First-principles data

Q: What does HSE06 hybrid DFT give for NiPtAg12 (P-1)?
A: The calculated energy gap is 0.00 eV.

Q: What does AM05 give for Re5Ga (Cmmm)?
A: The electronic DOS in a window of about ±0.2 eV centered on the Fermi energy is 0.952 states/eV per atom.

Q: What does N12 give for AlRhSr2 (#160)?
A: The enthalpy of formation is -0.32 eV/atom.

Task: estimate the DFT (PBEsol) result for Al8W (#139) (under biaxial strain of -1% in the (001) plane).
Answer: calculated energy gap 0.00 eV

Q: What does PET-OMAD-S (machine-learned potential) give for Hg3SSe2 (P3m1)?
A: The enthalpy of formation is -0.19 eV/atom.

Q: What does DFT-LDA give for PdSrAs (#187) (remark: doubtful: the average over energy may be far from the value at the Fermi level itself, and can even change the other way)?
A: The electronic DOS in a window of about ±0.2 eV centered on the Fermi energy is 0.510 states/eV per atom.

Q: What does OFR2 give for RuBaN3 (#26)?
A: The volume per atom is 17.5 Å³/atom.

Task: estimate the PET-OMat-S (machine-learned potential) result for Ni5Co5Fe2 (#12).
Answer: Voigt–Reuss–Hill shear modulus 86.40 GPa, Young's modulus (Voigt–Reuss–Hill average) 223.7 GPa, Poisson's ratio (Voigt–Reuss–Hill average) 0.294, polycrystalline longitudinal elastic wave velocity vl 5.791 km s⁻¹, vt (polycrystal) 3.126 km s⁻¹ and elastic-constant Debye temperature TD 467.8 K

Task: estimate the r2SCAN meta-GGA result for alpha-PbO2-type tin dioxide (ε_[001] = -2.4%, uniaxial).
Answer: strong-absorption edge at α = 10 × 10⁴ cm⁻¹ 4.204 eV, 589 nm reflectivity 12.33 %, index of refraction at 589 nm 2.082, extinction coefficient at 589 nm 0.004, index of refraction at 193 nm 2.236 and extinction coefficient at 193 nm 0.528
In the lab, unstrained SnO2 (tetragonal, P42/mnm) shows a refractive index of 1.997 (293 K).

Task: estimate the r2SCAN meta-GGA result for BiInCl6 (R-3) (remark: doubtful).
Answer: reciprocal of the direction-averaged inverse hole effective mass 1.594 m0

Q: What does PET-OMAD-S (machine-learned potential) give for Ti2MoWAg6Al6 (Fmmm) (-2.4% uniaxial strain along [010])?
A: The strain energy is 3.104 meV/atom and the applied uniaxial stress (σ > 0 for tension) is -2.583 GPa.

Task: estimate the SevenNet-l3i5 (machine-learned potential) result for Pt4Ni5 (I4/mmm) (+0.8% biaxial strain in the (001) plane).
Answer: strain energy 1.161 meV/atom and average in-plane stress (tensile positive) 1.755 GPa

Task: estimate the HSE06 hybrid DFT result for PbSn3Au2 (#132) (remark: doubtful: it includes the strain energy of another functional's geometry).
Answer: enthalpy of formation -0.03 eV/atom

Task: estimate the HSE06+D3 result for Te2O2SeS (#6).
Answer: strong-absorption edge at α = 10 × 10⁴ cm⁻¹ 3.209 eV, 589 nm reflectivity 24.80 %, index of refraction at 589 nm 2.984, extinction coefficient at 589 nm 0.000, index of refraction at 193 nm 1.553 and extinction coefficient at 193 nm 1.933

Q: What does DFT (PBEsol) give for MnMoAs (#215) (under uniaxial strain of +1.5% in the [110] direction, other dimensions fixed)?
A: The electronic DOS in a window of about ±0.4 eV centered on the Fermi energy is 0.480 states/eV per atom, the strain energy is 3.029 meV/atom and the applied uniaxial stress (σ > 0 for tension) is 4.200 GPa.

Q: What does DFT (PBEsol) give for CaMgS2 (Pmmn)?
A: The volume per atom is 21.0 Å³/atom.